- Hf2Zr2NbN5 (hafnium zirconium niobium nitride) [No. 107], (110) surface plane, 9.0 Å thick film: DFT-PBEsol WF 2.42 eV
- La3Ni2Ge2 (lanthanum nickel germanide) [No. 71]: BEEF-vdW (remark: doubtful: it includes the strain energy of another functional's geometry) formation energy per atom -0.65 eV/atom